First-principles data

We ran LDA on a cell of 16 MgO formula units in the NaCl structure with 2 Ca substituting for Mg (one quasi-random structure, cell and atomic positions fully optimized) (remark: not checked against measurements) and found that its energy relative to 0.875 rock-salt MgO + 0.125 rock-salt CaO is 93.1 meV per formula unit.